r2SCAN predicts that Cu6AlSi (P4/mmm) has an unscreened plasma frequency of 7.34 eV, a Fermi velocity vF (rms) of 9.54 ×10⁵ m/s, a product of electrical resistivity ρ and carrier mean free path λ of 9.02 ×10⁻¹⁶ Ω m², a smallest principal plasma frequency of 6.94 eV, a ħω_p (max) of 7.53 eV and an electrical resistivity times electron mean free path (ρ·λ) for transport along the best axis of 8.59 ×10⁻¹⁶ Ω m².
r2SCAN predicts that Y3Mg3Cu2Ag (P-62m) has an unscreened plasma frequency of 3.76 eV, a Fermi velocity vF (rms) of 3.89 ×10⁵ m/s, a product of electrical resistivity ρ and carrier mean free path λ of 15.1 ×10⁻¹⁶ Ω m², a smallest principal plasma frequency of 3.20 eV, a ħω_p (max) of 4.70 eV and an electrical resistivity times electron mean free path (ρ·λ) for transport along the best axis of 9.05 ×10⁻¹⁶ Ω m².
r2SCAN predicts that Sr2Ir4SnGe3 (P-4m2) has an unscreened plasma frequency of 3.63 eV, a Fermi velocity vF (rms) of 4.85 ×10⁵ m/s, a product of electrical resistivity ρ and carrier mean free path λ of 19.3 ×10⁻¹⁶ Ω m², a smallest principal plasma frequency of 1.83 eV, a ħω_p (max) of 4.25 eV and an electrical resistivity times electron mean free path (ρ·λ) for transport along the best axis of 14.1 ×10⁻¹⁶ Ω m².
r2SCAN predicts that Sc5Ir2Sn4 (Pbam) has an unscreened plasma frequency of 3.46 eV, a Fermi velocity vF (rms) of 4.82 ×10⁵ m/s, a product of electrical resistivity ρ and carrier mean free path λ of 21.6 ×10⁻¹⁶ Ω m², a smallest principal plasma frequency of 1.54 eV, a ħω_p (max) of 4.85 eV and an electrical resistivity times electron mean free path (ρ·λ) for transport along the best axis of 12.4 ×10⁻¹⁶ Ω m².
r2SCAN gives ScRuRhSb (F-43m) an unscreened plasma frequency of 3.28 eV, a Fermi velocity vF (rms) of 4.19 ×10⁵ m/s, a product of electrical resistivity ρ and carrier mean free path λ of 20.0 ×10⁻¹⁶ Ω m² and a degree of spin polarization of the current of 96 %.
r2SCAN+rVV10 gives C20H20AsF6O4S8 (P-1) an unscreened plasma frequency of 0.78 eV, a Fermi velocity vF (rms) of 2.08 ×10⁵ m/s, a product of electrical resistivity ρ and carrier mean free path λ of 170 ×10⁻¹⁶ Ω m², a smallest principal plasma frequency of 0.01 eV, a ħω_p (max) of 1.26 eV and an electrical resistivity times electron mean free path (ρ·λ) for transport along the best axis of 65.7 ×10⁻¹⁶ Ω m².
r2SCAN gives ordered Ta3Ga0.5Al0.5 (R-3) an unscreened plasma frequency of 4.25 eV, a Fermi velocity vF (rms) of 3.44 ×10⁵ m/s, a product of electrical resistivity ρ and carrier mean free path λ of 9.94 ×10⁻¹⁶ Ω m², a smallest principal plasma frequency of 4.24 eV, a ħω_p (max) of 4.25 eV and an electrical resistivity times electron mean free path (ρ·λ) for transport along the best axis of 9.86 ×10⁻¹⁶ Ω m².
r2SCAN predicts that Ba4Pt2Ag5 (P2/m) has an unscreened plasma frequency of 2.73 eV, a Fermi velocity vF (rms) of 5.25 ×10⁵ m/s, a product of electrical resistivity ρ and carrier mean free path λ of 35.7 ×10⁻¹⁶ Ω m², a smallest principal plasma frequency of 2.58 eV, a ħω_p (max) of 2.90 eV and an electrical resistivity times electron mean free path (ρ·λ) for transport along the best axis of 31.3 ×10⁻¹⁶ Ω m².
r2SCAN predicts that PuPt3 (Pm-3m) has an unscreened plasma frequency of 3.50 eV, a Fermi velocity vF (rms) of 2.62 ×10⁵ m/s, a product of electrical resistivity ρ and carrier mean free path λ of 17.1 ×10⁻¹⁶ Ω m² and a degree of spin polarization of the current of -36 %.
r2SCAN gives NbPtGe (P-62m) an unscreened plasma frequency of 1.32 eV, a Fermi velocity vF (rms) of 2.00 ×10⁵ m/s, a product of electrical resistivity ρ and carrier mean free path λ of 66.7 ×10⁻¹⁶ Ω m², a smallest principal plasma frequency of 1.22 eV, a ħω_p (max) of 1.49 eV and an electrical resistivity times electron mean free path (ρ·λ) for transport along the best axis of 50.1 ×10⁻¹⁶ Ω m².
r2SCAN predicts that Au2Ga2Al (P63/mmc) has an unscreened plasma frequency of 6.89 eV, a Fermi velocity vF (rms) of 11.5 ×10⁵ m/s, a product of electrical resistivity ρ and carrier mean free path λ of 12.1 ×10⁻¹⁶ Ω m², a smallest principal plasma frequency of 4.86 eV, a ħω_p (max) of 7.70 eV and an electrical resistivity times electron mean free path (ρ·λ) for transport along the best axis of 9.75 ×10⁻¹⁶ Ω m².
r2SCAN+U gives Cu3Co4O12 (Im-3) an unscreened plasma frequency of 1.49 eV, a Fermi velocity vF (rms) of 1.12 ×10⁵ m/s, a product of electrical resistivity ρ and carrier mean free path λ of 26.9 ×10⁻¹⁶ Ω m² and a degree of spin polarization of the current of -100 %.
r2SCAN+U predicts that NiIr2O6 (P321) has an unscreened plasma frequency of 1.39 eV, a Fermi velocity vF (rms) of 1.24 ×10⁵ m/s, a product of electrical resistivity ρ and carrier mean free path λ of 38.5 ×10⁻¹⁶ Ω m², a smallest principal plasma frequency of 1.21 eV, a ħω_p (max) of 1.69 eV and an electrical resistivity times electron mean free path (ρ·λ) for transport along the best axis of 28.7 ×10⁻¹⁶ Ω m².
r2SCAN+U gives CsNiTc2O8 (P-1) an unscreened plasma frequency of 0.50 eV, a Fermi velocity vF (rms) of 0.74 ×10⁵ m/s, a product of electrical resistivity ρ and carrier mean free path λ of 155 ×10⁻¹⁶ Ω m², a smallest principal plasma frequency of 0.22 eV, a ħω_p (max) of 0.74 eV and an electrical resistivity times electron mean free path (ρ·λ) for transport along the best axis of 74.3 ×10⁻¹⁶ Ω m².
r2SCAN predicts that Ca2NiSi (Amm2) has an unscreened plasma frequency of 2.71 eV, a Fermi velocity vF (rms) of 4.17 ×10⁵ m/s, a product of electrical resistivity ρ and carrier mean free path λ of 29.8 ×10⁻¹⁶ Ω m², a smallest principal plasma frequency of 1.47 eV, a ħω_p (max) of 4.07 eV and an electrical resistivity times electron mean free path (ρ·λ) for transport along the best axis of 13.8 ×10⁻¹⁶ Ω m².
r2SCAN predicts that Ti2Nb3Al4 (C2/m) has an unscreened plasma frequency of 2.93 eV, a Fermi velocity vF (rms) of 3.23 ×10⁵ m/s, a product of electrical resistivity ρ and carrier mean free path λ of 20.2 ×10⁻¹⁶ Ω m², a smallest principal plasma frequency of 2.47 eV, a ħω_p (max) of 3.36 eV and an electrical resistivity times electron mean free path (ρ·λ) for transport along the best axis of 15.9 ×10⁻¹⁶ Ω m².